First-principles data

compound	symmetry	system	functional	remark	result
Ga-substitutional Zn in freestanding ML GaTe	-	-	HSE06 hybrid DFT	such values missed their lab check	charge-state transition level (0/+) referenced to the VBM 0.20 eV; charge-state transition level (0/+) under the CBM 1.97 eV; ε(+1/0) − E_vac -5.53 eV; charge-state transition level (-/0) referenced to the VBM 0.79 eV; charge-state transition level (-/0) under the CBM 1.38 eV; ε(0/-1) − E_vac -4.94 eV
anatase TiO₂ with 4 Ti replaced by Sn in a supercell of 8 formula units	-	one SQS supercell relaxed to zero stress, P2221 symmetry, parent anatase axes, a ≤ b	DFT-LDA	the same calculation in r2SCAN+rVV10 missed its lab check	soft TO mode frequency for E ∥ a 45 cm-1; b-axis soft-mode frequency 45 cm-1; soft-mode wavenumber along c 369 cm-1; soft-mode fraction of the ionic dielectric tensor component ε_ion,aa 0.14; fractional soft-mode contribution to ε_ion along b 0.14; fractional soft-mode contribution to ε_ion along c 0.21
interstitially F-doped (131) twin boundary of C54-TiSi₂	-	solute density 2.74 per nm², axis labels chosen so that a < b < c	r2SCAN + Landauer transport	this method missed its lab check on pure metals' clean boundaries; may not be converged	solute-induced increase in specific grain boundary resistance -0.030 fΩ m²; area-specific resistance 1.92 fΩ m²; 1 − T̄ (T̄ = mean electron transmission probability) 54.5 %; G/A (Landauer) 0.2842 ×10¹⁵ S/m²
bare Mo(110)	-	ordered monolayer of the alkyne C6H10 (R-C≡CH → RCC* + ½ H2, R = butyl), 3.58 molecules per nm², 1 per cell	BEEF-vdW on rev-vdW-DF2 geometries	not checked against measurements	grafting energy per molecule from the vapour onto the ungrafted surface (favourable when negative) -3.23 eV; bare-substrate work function 4.79 eV
SiClCH₃ on Ni(111)	-	-	RPBE//rev-vdW-DF2	the same calculation in rev-vdW-DF2 missed its lab check	E_f (vs. CH₄(g), SiH₄(g), HCl(g), H₂(g)) -1.06 eV
amorphous SiO₂ at a free-OH density of 1.4 nm⁻²	-	top Si atom (originally bonded to 4 O) carrying 4 tfac (the surface has 4 H on its O atoms; tfac = trifluoroacetylacetonate), surface unit cell of 1.45 nm²	r2SCAN+rVV10	a state may be metastable; another bridge of the slab opens too; crowded by its periodic images; one patch of a glass that a learned potential made; the site is in a strained three-membered ring; the surface is metastable, as it has a lower form	Bader charge of the Si atom 3.37 e; total Bader charge of the ligands -3.31 e; outward displacement of the Si atom 3.85 Å; number of remaining Si–surface bonds 0.0
CH₃N(CH₂)CH₂CH₂N(CH₃)CH₃(ads) → CH₃N(CH₃)CH₂CH₂NCH₃(ads) + CH₂(ads) on CoSi₂(111) with Si termination	-	-	RPBE//rev-vdW-DF2	not checked against measurements	ΔE_rxn (species adsorbed separately) -0.56 eV
an isolated pair of neutral S and Ca atoms	-	lowest electronic state found, classical scattering by the repulsive part of the potential, by centre-of-mass energy	scalar-relativistic MP2	not checked against measurements; less sure, as one determinant describes the pair poorly	diffusion cross section at 100 eV 3.39 Å²; diffusion cross section at 300 eV 1.97 Å²; diffusion cross section at 1000 eV 0.866 Å²; diffusion cross section at 3000 eV 0.376 Å²
gaseous MoOCl2(NHMe2)	-	name: dichloro(dimethylamine)oxomolybdenum	ωB97M-V//ωB97X-D3(BJ)	not checked against measurements; a ground state's spin is unsure	adiabatic electron affinity 1.21 eV
amorphous HfO₂ at zero adsorbate coverage	-	reaction Hf(HCOO)4* + 4 H* (on O) → Hf vacancy holding 4 H + Hf(HCOO)4(g) at a top Hf atom (originally bonded to 5 O), surface unit cell of 1.19 nm²	rev-vdW-DF2//r2SCAN+rVV10	not checked against measurements; a state may be metastable; one patch of a glass that a learned potential made	ΔE_des of the etch product 3.18 eV
rhombohedral yttrium oxyfluoride	R-3m, No. 166	W interstitial	DD-RSH-CAM	a lower state may be missing; spin-orbit coupling matters here, and is left out; less sure for a partly filled d or f shell; the host's gap may be too wide; this method missed its lab check	charge-state transition level (+/2+) referenced to the VBM 5.83 eV; charge-state transition level (+/2+) under the CBM 2.69 eV; charge-state transition level (0/+) referenced to the VBM 6.93 eV; charge-state transition level (0/+) under the CBM 1.59 eV
adsorbate-free Ge(001)-(2×1) strained biaxially by +1.5% in the surface plane	-	reaction SiH3CH3(g) → SiH2CH3* + H* (dissociative adsorption) at the two atoms of one dimer (bare Ge and bare Ge), surface cell area 2.64 nm²	RPBE//r2SCAN+rVV10	r2SCAN+rVV10 missed its lab check on barriers	transition-state energy relative to the adsorbed state 0.48 eV; TS energy vs. separated reactants 0.73 eV; activation energy of the reverse reaction 1.54 eV; effective energy barrier (largest climb from any state to any later state on the path) 0.73 eV
IGZO	P2/m, No. 10	complex formed by N replacing O and Li replacing Zn, Ga and Zn ordered in rows, charge +3, spin 1/2, on the O site with 2 Ga and 2 Zn at a mean 1.99 Å, about C1 symmetry, nucleus: Ga with 5 O at 1.84 to 2.11 Å, 2.67 Å from the atom with the most spin	DD-PBE0 on HSE06 geometries	the isotropic part lacks core polarization	Fermi contact term for ⁶⁹Ga 54.7 MHz; anisotropic part (A∥ − a_iso)/2 of the ⁶⁹Ga hyperfine interaction 3.61 MHz
gas-phase ion-pair formation e⁻ + WCp(CO) → WCp⁻ + CO⁺ + e⁻	-	-	r2SCAN-D4//ωB97X-D3(BJ)	not checked against measurements; a ground state's spin is unsure	thermodynamic threshold energy at 0 K 15.75 eV
gaseous CFCl2I	-	name: dichlorofluoroiodomethane	ωB97M-V//ωB97X-D3(BJ)	-	contribution of iodine 5p atomic orbitals to the molecular orbital holding the excess electron in the relaxed anion 55 %; contribution of carbon 2p atomic orbitals to the molecular orbital holding the excess electron in the relaxed anion 16 %; contribution of carbon 2s atomic orbitals to the molecular orbital holding the excess electron in the relaxed anion 12 %; contribution of chlorine 3p atomic orbitals to the molecular orbital holding the excess electron in the relaxed anion 10 %; portion of the geometry-optimised anion's extra-electron orbital falling outside the shells occupied in the free atoms 4 %; root-mean-square radius of the excess electron's orbital at the optimized anion geometry 2.1 Å
SiMe3(NHSiMe3) adsorbed on hydroxylated anatase TiO2(001), with 4.7 terminal OH per nm²	-	coverage 0.78 per nm², intact	rev-vdW-DF2//r2SCAN+rVV10	not checked against measurements; the real surface's reconstruction is left out	E_ads (negative for stable adsorption) -0.91 eV
CH₃Cl on Al-terminated Al₃Ti(110)	-	-	detailed balance with unit sticking on optB88-vdW//rev-vdW-DF2	the same calculation in rev-vdW-DF2 missed its lab check on binding energies	log10 of the desorption rate constant in s⁻¹ at 200 °C 11.2; log10 of the desorption rate constant in s⁻¹ at 300 °C 11.7; log10 of the desorption rate constant in s⁻¹ at 400 °C 12.0
W at the (10-13)[1-210] symmetric tilt grain boundary of hcp Ru	-	solute on the Ru site 2.3 Å away from the interface plane, boundary area of 0.67 nm² per solute atom	r2SCAN meta-GGA	this method missed its lab check	segregation energy relative to a substitutional site in bulk Ru (negative = favorable segregation) -0.09 eV
Ru2Si	Pnma	Ru on Si's site	r2SCAN meta-GGA	-	Ω_rel (supercell size: 96 sites) 3.1 Å3; QTAIM charge of the Ru antisite atom 0.08 e
monoclinic zirconia	P2₁/c, No. 14	complex formed by a missing O atom and Ga replacing Zr, charge -1, on the O site with 3 Zr at 2.05 to 2.16 Å, atom: Ga with 3 O at 1.95 to 2.38 Å, part of the defect	r2SCAN meta-GGA	-	ground-state partial charge on gallium from Bader analysis 0.85 e
HF on the AlN(0001) surface with 3/4 ML OH and 1/4 ML H₂O on the top Al atoms	-	molecularly adsorbed at 1.00 per nm²	rev-vdW-DF2//r2SCAN+rVV10	not checked against measurements; the slab has an unscreened polarization field; the surface is metastable, as it has a lower form; at best metastable, as a reacted form is lower in r2SCAN+rVV10	E_ads (negative for stable adsorption) -0.89 eV
amorphous In-Ga-Zn oxide (In:Ga:Zn = 1:3:2)	-	Ga atom (bonded to 4 O at 1.82 to 1.87 Å), defect-free, quenched sample 5	HSE06 on r2SCAN geometries	such values missed their lab check; a learned potential made the glass	NQCC C_Q for Ga-71 15.2 MHz
NiAl(110) slab, initially bare, with S surface coverage of 4.3 atoms per square nanometre	-	reaction 1/2 S2(g) → S(surface), surface unit cell of 0.92 nm²	rev-vdW-DF2//r2SCAN+rVV10	r2SCAN+rVV10 missed its lab check	mean reaction energy between zero coverage and this coverage -2.41 eV; mean differential reaction energy over the coverage step from 1.1 per nm² to this coverage -2.39 eV
PbPd₃	Pm-3m, No. 221	r2SCAN lattice parameters and atomic positions	HSE06 + Boltzmann transport with a constant mean free path	the same calculation in r2SCAN missed its lab check	ordinary low-field Hall coefficient RH at 295 K (negative for electrons) 46.5 ×10⁻¹⁰ m³/C